amorphous SiO₂ surface at a coverage of 4.1 OH per nm², N atom (in C6H14NSi; bonded to 2 C and Si; accepting an H bond from O) of the adsorbed product of the step O-H* + SiMe3(NC4H8) → O-SiMe2(NC4H8)* + CH4, at a coverage of 0.69/nm²
functional: HSE06 ΔSCF on r2SCAN+rVV10 geometries
remark: its lab check passed, but had no case like this; one small patch, and a learned potential made the glass; the surface is metastable, as it has a lower form; the product may have lower forms
N 1s binding energy (referenced to the vacuum level of the adsorbate-free surface, calibrated to one measured line): 404.26 eV